DFT results

Formula; Symmetry; System; Theory; Remark; Result
V12AuSi3; Pmmm; -; r²SCAN; -; "unit-cell edge length a 4.722 Å; cell length b 4.732 Å; unit-cell parameter c 9.412 Å"
Ca2Cu3ZnGa4; P-4m2; Sn incorporated on the Ga sublattice (site 3 of 3), 1 in 16; r²SCAN; doubtful: the cells may differ in a second way, such as a distortion that only some of them made, so their differences needn't come from the stated change; "unit-cell edge length a 4.208 Å; unit-cell parameter c 10.13 Å; average nearest-neighbor distance at the 5-coordinate dopant site 2.638 Å"
ZnO2; Pa-3; Pd incorporated on the Zn sublattice, 1 in 16; HSE; -; "unit-cell edge length a 4.901 Å; average nearest-neighbor distance at the 6-coordinate dopant site 2.196 Å; volume change per atom 0.982 %"
Mn3Sn2Se2; R-3m; -; GGA-PBEsol; -; "unit-cell edge length a 5.389 Å; unit-cell parameter c 14.09 Å"
W2MoS6; P1; N incorporated on the S sublattice (site 5 of 6), 1 in 24; r2SCAN+D3(BJ); -; "unit-cell edge length a 3.163 Å; cell length b 7.124 Å; unit-cell parameter c 7.812 Å; average nearest-neighbor distance at the 3-coordinate dopant site 2.006 Å; volume change per atom -1.262 %"
LaZnIn; P63mc; Cd substituting for In, 1 in 8; r²SCAN; -; "unit-cell edge length a 4.765 Å; unit-cell parameter c 7.879 Å; average nearest-neighbor distance at the 3-coordinate dopant site 2.792 Å; volume change per atom 0.087 %"
ZrS; P4/nmm; Pb substituting for Zr, 1 in 16; r²SCAN; -; "unit-cell edge length a 3.622 Å; unit-cell parameter c 5.642 Å; average nearest-neighbor distance at the 6-coordinate dopant site 2.872 Å; volume change per atom 2.842 %"
NbSe2; P63/mmc; Li incorporated on the Nb sublattice (site 1 of 2), 1 in 12; r2SCAN+D3(BJ); -; "unit-cell edge length a 3.496 Å; unit-cell parameter c 24.62 Å; average nearest-neighbor distance at the 6-coordinate dopant site 2.591 Å; volume change per atom 0.005 %"